CaCoSi in P4/nmm, No. 129 by r²SCAN+rVV10 => formation energy -0.48 eV per atom
ordered Sn0.25Ge0.6875Si0.0625 in P3m1, No. 156, substitutional Bi on the Sn site (site 3 of 4), site fraction 1/12 by HSE06 => density of states within about 0.4 eV of the Fermi level 0.152 states/eV per atom
In8MgSe7 in P3m1, No. 156, distant dopant pair by BEEF-vdW (remark: doubtful: it includes the strain energy of another functional's geometry) => interaction energy of the pair (negative for attraction) -1.084 eV
WC-type ruthenium monoboride, substitutional Pb on the Ru site, site fraction 1/18 by r2SCAN => lattice constant a 2.912 Å, lattice constant c 2.828 Å, mean distance from the doped site to its 6 nearest neighbours 2.428 Å, change in volume per atom 3.313 %
La2SeF2Cl2 in R-3m, No. 166 by PET-MAD-S 1.6+D3(BJ) (machine-learned potential) => elastic constant C44 19.28 GPa, Poisson's ratio (Hill average) 0.275
Ti4S6TeSe in Cm by HSE06+D3(BJ) (remark: doubtful: it includes the strain energy of another functional's geometry) => energy of mixing from Ti2S3Se and Ti2S3Te in the Pm structure 3.801 meV/atom
ordered Sc0.4In0.4Ga0.2N in Immm, No. 71, neutral F interstitial, 30-atom cell, μ_i = μ_i(pure element) by HSE06 (remark: doubtful: it includes the strain energy of another functional's geometry) => formation energy -0.40 eV
NbW2MoTe8 in Pmm2, I substituting for Te (next to 1 Nb and 2 W), 1 in 16 by r²SCAN-L (remark: doubtful: it includes the strain energy of another functional's geometry) => substitution energy -0.02 eV